Calculated properties

SrMnCuAs2 (I-4m2) by r²SCAN → mean ε2 over 800–2500 nm (interband only, no Drude term) 11
La2CoCu3 (Pmm2) by r²SCAN → maximum integrated spin magnetization within an atomic sphere 1.52 μB
Eu2MgSi2O7 (P-421m) by r²SCAN → average Bader charge of Eu 1.64 e, average Bader charge of Mg 1.75 e, average Bader charge of Si 3.30 e, average Bader charge of O -1.66 e
PrBi2O4I (P4/mmm) by r²SCAN shifted to the HSE06 gap → index of refraction at 589 nm for light polarized perpendicular to the c-axis 2.67, c-axis refractive index at 589 nm 2.46
Na2MnUN4 (P2/m) by r²SCAN → Mn spin moment magnitude (with SOC) 2.76 μB
Sr2YWO6 (C2/m) by r²SCAN+U → electron effective mass m* along a direction tilted 5° from the reciprocal axis a* 0.69 m_e, me* perpendicular to that axis 1.3 m_e
YbCrSb3 (Pbcm) by r²SCAN → per-atom electron population of the occupied Yb(5d) states 2.0, per-atom electron population of the occupied Yb(4f) states 13.7, mean energy of the filled ytterbium 4f states measured from the Fermi level -0.35 eV, per-atom electron population of the occupied Cr(3d) states 5.0, mean energy of the filled chromium 3d states measured from the Fermi level -2.36 eV, per-atom electron population of the occupied Sb(5s) states 1.6
Mg2In (Immm) by r²SCAN → shear modulus 19.1 GPa, elastic modulus (E) 50.2 GPa, Poisson's ratio 0.32, ρ 4.01 g/cm3, bulk modulus under hydrostatic loading 45.6 GPa, universal elastic anisotropy index 0.27
NaSb (P21/c) by r²SCAN+rVV10 → distance to the convex hull 0.0 meV per atom, cohesion energy 2.40 eV/atom, ρ 4.12 g/cm3, E_form (SOC) -0.439 eV/atom [lab value: density = 4.03 g/cm³ (monoclinic, calculated from crystal structure), formation enthalpy = -66.2 kJ/mol]
Zr4InC2Se (P-6m2) by r²SCAN → avg. Bader vol. (Zr) 13.9 Å³, avg. Bader vol. (In) 30.0 Å³, avg. Bader vol. (C) 15.3 Å³, avg. Bader vol. (Se) 23.6 Å³
CuI (P4/nmm) by r²SCAN+rVV10 shifted to the HSE06 gap → E_onset (direct absorption, α = 1/μm) 2.98 eV, theoretical offset of the absorption onset above the band gap 0.07 eV, E_onset (direct absorption, α = 10/μm) 3.97 eV, α_dir(589 nm) 0.00 per μm, ideal solar cell efficiency for a 0.5 μm thick absorber with direct absorption only 4.5 %
NiRe2O8·4H2O (P-1) by r²SCAN+U+rVV10 → absolute difference between majority- and minority-spin VBM energies 0.36 eV, opposite-spin conduction band edge above the CBM 0.16 eV